{"formula": "O3 adsorbed on aminated monoclinic HfO2(001), with 3.8 bridging NH2 and 3.8 bridging OH per nm²", "case": "coverage 0.95 per nm², intact", "xc": "r²SCAN+rVV10", "remark": "the surface is metastable, as it has a lower form; at best metastable, as a reacted form is lower in r2SCAN+rVV10; a bond of the surface opens", "shortest bond from adsorbate O to surface Hf [Å]": 2.12, "shortest bond from adsorbate O to surface N [Å]": 1.44, "shortest hydrogen bond (N-H···O, from the surface's H to the acceptor) [Å]": 2.23, "largest change in O-O bond length on adsorption [Å]": 0.179}
{"formula": "BaPdSi", "sg": "P2_13, No. 198", "case": "geometry optimized at the r²SCAN level", "xc": "DFT (PBEsol)", "ballistic conductance per area (across the (001) plane) [×10¹⁵ S/m²]": 0.155, "ballistic conductance per area (across the (110) plane) [×10¹⁵ S/m²]": 0.160, "ballistic conductance per area (across the (111) plane) [×10¹⁵ S/m²]": 0.162}
{"formula": "polar orthorhombic HfO2 (space group 29) with cation-site Sc at 6.25% and compensating O vacancies on 1.56% of the O sublattice", "case": "(111) thin film under -3% epitaxial strain, equal biaxial, one Hf30Sc2O63 SQS supercell, single-domain, Cartesian 1 along the longest lattice vector of the polar cell, 3 along +P with fluorite as the zero of polarization", "xc": "r²SCAN+rVV10", "remark": "not checked against measurements", "elastic constant C11 [GPa]": 457, "elastic constant C22 [GPa]": 427, "elastic constant C33 [GPa]": 414, "elastic constant C23 [GPa]": 150, "elastic constant C13 [GPa]": 156, "elastic constant C12 [GPa]": 200}
{"formula": "hydroxylated α-cristobalite SiO2(101) surface with a single-silanol density of 4.9 OH/nm²", "case": "etch step (*NH)3SiF + HF(g) + H2O(g) → (*NH)2SiF2 + *NH2 + H2O(g) (HF breaking the Si-N back bond, with H2O as the proton's relay; NH in place of three of the site's O neighbours), 1.63 nm² surface cell", "xc": "RPBE//r²SCAN+rVV10", "remark": "not checked against measurements", "co-adsorption energy of both molecules before reaction (negative if bound) [eV]": -0.70, "reaction energy (from the separated reactants to the separated products, at the best site found) [eV]": -0.31, "reaction energy (from the separated reactants to the adsorbed products, before desorption) [eV]": -0.38}
{"formula": "CH3CH2CHC adsorbate on NbSi2(10-12), Si-terminated", "xc": "rev-vdW-DF2", "shortest bond from adsorbate C to surface Si [Å]": 1.81, "shortest bond from adsorbate C to surface Nb [Å]": 2.23, "longest C-C bond length within the adsorbate [Å]": 1.52}
{"formula": "NiSi", "sg": "Pnma, No. 62", "case": "off-center B on the Ni site", "xc": "r²SCAN + defect scattering theory", "remark": "not checked against measurements", "residual resistivity in the dilute limit (averaged over directions) [μΩ cm per at.%]": 30.4, "residual resistivity in the dilute limit (along a) [μΩ cm per at.%]": 26.0, "residual resistivity in the dilute limit (along b) [μΩ cm per at.%]": 25.1, "residual resistivity in the dilute limit (along c) [μΩ cm per at.%]": 40.1}
{"formula": "gas-phase reaction SiH3(NHiPr) → SiH2 + iPrNH2", "xc": "ωB97M(2)//PBE0-D3(BJ)", "remark": "not checked against measurements", "reaction enthalpy at 298 K [kJ/mol]": 273.7}
{"formula": "amorphous Ga-Zn-O with Ga:Zn = 1:1", "case": "O atom (bonded to 2 Ga and 1 Zn; 3.09 Å from the defect) at an O vacancy (charge 0; the missing O was bonded to 1 Ga and 3 Zn; nearest metals Zn at 1.5 Å, Ga at 1.7 Å, Zn at 1.8 Å, Zn at 2.5 Å and Ga at 3.3 Å)", "xc": "r2SCAN meta-GGA", "remark": "not checked against measurements; a learned potential made the glass; with the core hole its sign may differ", "initial-state O 1s binding-energy shift (relative to its element's mean in the defect-free film) [eV]": -0.45, "initial-state O 1s binding-energy shift (relative to the same atom without the defect) [eV]": -0.28}
{"formula": "clean Mo(110)", "case": "reaction Mo(C6H6)2 → C12H11Mo* + H* (by C-H scission), 1.12 nm² slab cell, gas phase at 10 Pa", "xc": "transition-state theory on r²SCAN+rVV10", "remark": "this method missed its lab check on sticking probabilities; crowded by its periodic images", "log10 of the reverse rate constant in s⁻¹ (250 °C)": 2.9}
{"formula": "amorphous In-Zn-O with In:Zn = 1:1", "case": "O atom (of a hydroxyl; neighbours In at 2.24 Å (which has 5 O), In at 2.31 Å (5 O), In at 2.52 Å (6 O); H at 0.971 Å; 0.97 Å from the defect) at interstitial H (charge -1; as a hydroxyl; nearest metals In at 2.7 Å, In at 2.7 Å, In at 2.9 Å, In at 3.1 Å and Zn at 3.1 Å)", "xc": "LAK ΔSCF on r²SCAN geometries", "remark": "a learned potential made the glass; it may ionize in a larger cell; metals trap two of the electrons, and in HSE06 such forms are almost never as stable as charge +1; includes a lasting rearrangement of the glass; without the cell's charged background, about 0.2 eV higher per unit of positive charge", "core-level O 1s binding-energy shift (relative to its element's mean in the defect-free film) [eV]": 1.54}
{"formula": "fluorine-terminated m-ZrO2(-111) with a F surface density of 18.0 nm⁻²", "case": "reaction Zr* + 4 F* + 2 Sn(acac)2(g) → Zr vacancy + ZrF2(acac)2(g) + 2 SnF(acac)(g) at a top Zr atom (originally bonded to already come out onto the surface, 6.4 Å from its site, and has 6 F), rebuilt surface structure, A_cell = 1.33 nm²", "xc": "HSE06-D3(BJ)//r²SCAN+rVV10", "remark": "r2SCAN+rVV10 missed its lab check on which materials etch; the surface has many rebuilt forms, and lower ones may exist; the surface is metastable, as it has a lower form", "overall reaction energy per atom removed [eV]": 1.58}
{"formula": "low-density non-crystalline InGaZnO4 (mass density 5.53 g/cm³)", "case": "Ga atom (bonded to 4 O at 1.82 to 1.87 Å) (the higher in coupling of 2 such), quenched sample no. 8, free of defects", "xc": "r²SCAN with semicore states", "remark": "such values missed their lab check; a learned potential made the glass", "quadrupole coupling C_Q of ⁷¹Ga [MHz]": 16.3}
{"formula": "pristine AlN (10-10) facet", "case": "F atom (bonded to Al of the surface) of reacted HF (split into F (on Al) and H (on N)), surface concentration Γ = 1.08 nm⁻²", "xc": "r²SCAN+rVV10", "remark": "other products may be lower", "bond length F-Al (to the surface) [Å]": 1.67, "height above the adsorbate-free surface's top heavy atom [Å]": 1.7}
{"formula": "SiC", "sg": "P6_3mc, No. 186", "case": "one V atom replacing one Si atom at the (3,1)-type single Shockley SF on (0001), 4H stacking, Zhdanov indices ordered towards the Si face, total charge +1 e", "xc": "PBEsol on rescaled r²SCAN geometries (VASP)", "remark": "not checked against measurements; uncertain by about 0.005 eV from the potential step across the fault", "segregation energy (on the site nearest the fault plane, negative if bound, from the bulk's cubic site, from the side of the polar fault on which the guest's energy is lower) [eV]": 0.021, "segregation energy (on the lowest site near the fault, negative if bound, from the bulk's cubic site, from the side of the polar fault on which the guest's energy is lower) [eV]": 0.004}
{"formula": "amorphous WO3 with 4.1 OH per nm² (a model of tungsten's native oxide)", "case": "reaction Hf(NMe2)4 → Hf(NMe2)3* + NMe2* (Hf(NMe2)4 = tetrakis(dimethylamido)hafnium), 1.46 nm² cell", "xc": "r²SCAN+rVV10", "remark": "not checked against measurements; one patch of a glass that a learned potential made", "reaction energy (from the separated reactants to the adsorbed products) [eV]": -2.10}
{"formula": "GaN(0001), with OH on three in four of the top Ga atoms and H2O on the rest", "case": "reaction O-H* + HfCl4 → O-HfCl3* + HCl (first ligand exchange), 1.05 nm² surface cell", "xc": "r²SCAN+rVV10", "remark": "this method missed its lab check on barriers; other bonds change too; the polar slab has an unscreened field", "activation barrier (from the adsorbed state) [eV]": 1.19, "transition-state energy (relative to the separated reactants) [eV]": -1.06, "reverse barrier (from the adsorbed products) [eV]": 0.69}
{"formula": "Ta((CH3)3CN) adsorbed on N-terminated ε-TaN(10-11)", "xc": "r²SCAN+rVV10//rev-vdW-DF2", "remark": "the same calculation in rev-vdW-DF2 missed its lab check", "formation energy (against Ta(s), CH4(g), NH3(g) and H2(g)) [eV]": 2.20}
{"formula": "*CH3C(CH2)CH3 → *CH3C(CH2)CH2 + *H on the Al/Sc-terminated Al3Sc(111) facet", "xc": "r²SCAN+rVV10//rev-vdW-DF2", "remark": "the same calculation in rev-vdW-DF2 missed its lab check", "activation barrier from the adsorbed reactant [eV]": 0.52, "energy of the transition state relative to the gas-phase reactant [eV]": -0.16}
{"formula": "oxygen vacancy in TiN(001)/m-ZrO2(010)/TiN(001) stack (+5.5 O/nm²)", "case": "in monoclinic ZrO2, 9.3 Å from the outermost electrode layer at interface 1, site with 3 Zr nearest neighbours, areal density 9.2×10¹³ cm⁻²", "xc": "r2SCAN meta-GGA", "remark": "one site in one model; another charge is nearly as low", "charge state at the electrode's Fermi level [e]": 2, "number of Bader electrons that the electrode gains from the defect": 0.73, "shortest distance across the vacancy, Zr-Zr [Å]": 3.66}
{"formula": "Ru(0001)/a-HfO2/Ru(0001)", "case": "Hf atom (bonded to 6 O at 2.01 to 2.23 Å; 3.1 Å into the amorphous HfO2 from the electrode's outer plane) in a stack", "xc": "r²SCAN ΔSCF", "remark": "atoms' shifts narrowly missed their lab check; one small model of the interface; the stack has a lower, rebuilt form; the oxide's binding energies are probably too high", "difference of the Hf 4f binding energy from that of gaseous HfF4 (the solid's counted from the Fermi level, and the gas's from the vacuum level) [eV]": -9.02}
{"formula": "SiH4* + F* -> SiH3* + HF* step on the Si-terminated tetragonal MoSi2(112) slab", "xc": "optB88-vdW//rev-vdW-DF2", "remark": "not checked against measurements", "reaction energy (each species adsorbed separately) [eV]": 0.99}
{"formula": "Pb solute atom at the [001] symmetric tilt Σ5 (310) grain boundary in face-centred cubic Cu", "case": "solute on the most highly compressed Cu site, 0.81 nm² of boundary per solute atom", "xc": "r2SCAN meta-GGA", "remark": "this method missed its lab check", "segregation energy from a substitutional site in bulk Cu (negative if bound) [eV]": -0.61}
{"formula": "a-InGaZnO (In:Ga:Zn = 3:1:2)", "case": "In atom (with a share of the trapped electrons; neighbours O at 2.13, 2.14 and 2.26 Å; nearest metal Zn at 2.57 Å; 2.4 Å from the defect) at interstitial H (charge -1; as a hydroxyl; nearest metals In at 2.4 Å, In at 2.5 Å, Ga at 2.6 Å, Zn at 2.7 Å and Zn at 2.8 Å)", "xc": "r²SCAN ΔSCF", "remark": "not checked against measurements; a learned potential made the glass; metals trap two of the electrons, and in HSE06 such forms are almost never as stable as charge +1; without the cell's charged background, about 0.2 eV higher per unit of positive charge", "core-level In 3d binding-energy shift (relative to its element's mean in the defect-free film) [eV]": -0.20}
{"formula": "wz-Zn0.67Mg0.33O with Ga and compensating vacancies on 12.5% and 6.25% of the cation lattice sites, respectively", "case": "zero pressure, one Zn23Mg16Ga6O48 SQS", "xc": "DFT (PBEsol)", "remark": "not checked against measurements", "static permittivity perpendicular to c (at fixed strain)": 7.83, "static permittivity along c (at fixed strain)": 10.72}